Computed values

## LaIn3I6 (P21/c), (001) surface
r2SCAN+rVV10 results
γ_surf: 0.1 J m-2

## ZrZn₂In(111) (P4/mmm)
DFT (r2SCAN) results
γ_surf: 1.5 J m-2

## Ca₃Ni₄Ge₄(321) (I4̄3m), ISPIN = 1
DFT (r2SCAN) results
γ_surf: 1.2 J m-2

## Gd2BiO2 (I4/mmm), (102) surface
r2SCAN+rVV10 results
γ_surf: 1.0 J m-2